{"compound": "Ti4Au4N3", "space_group": "R-3m", "system": "(0001) surface", "method": "DFT-r2SCAN", "workfunction [eV]": 4.88}
{"compound": "C16 Zr2Ni", "space_group": "I4/mcm", "system": "(112) surface, no spin", "method": "DFT-r2SCAN", "workfunction [eV]": 3.60}
{"compound": "Co1 Pd1 Pt2", "space_group": "P4/mmm", "system": "(221) face", "method": "DFT-r2SCAN", "workfunction [eV]": 4.96}
{"compound": "Zr2GaSi3", "space_group": "Pmma", "system": "(101) surface", "method": "DFT-r2SCAN", "workfunction [eV]": 4.42}
{"compound": "Cd2 La1 Pt1", "space_group": "Cmcm", "system": "(130) face", "method": "r²SCAN+rVV10", "workfunction [eV]": 3.62}
{"compound": "Hf4Ge2N3", "space_group": "P-3m1", "system": "(0001) surface", "method": "DFT-r2SCAN", "workfunction [eV]": 5.48}
{"compound": "Nb2 Ni9 Ta1", "space_group": "I4/mmm", "system": "(100) face, nonmagnetic calculation", "method": "DFT-r2SCAN", "workfunction [eV]": 4.55}
{"compound": "C2 W1 Y2", "space_group": "C2/c", "system": "(131) face", "method": "DFT-r2SCAN", "workfunction [eV]": 3.19}